1. RbAuS [Cmcm], (100) surface, 16.5 Å film: PBEsol+D3(BJ) E_vac − E_VBM 4.3 eV
2. V6AlSb [Pm-3], neutral Al vacancy, 32-atom cell: vdW-DF (remark: doubtful) spin polarization P close to the Fermi level -4.45 %
3. SnSi2 [I41/amd], (101) facet, 8.0 Å film, hydrogen-capped: DFT-PBE electron affinity 3.7 eV
4. GeSi5N8 [R-3m]: DFT-r2SCAN calculated widest band gap in the vicinity of the Fermi level 3.051 eV, calculated HOMO-LUMO energy gap ΔEHL 3.051 eV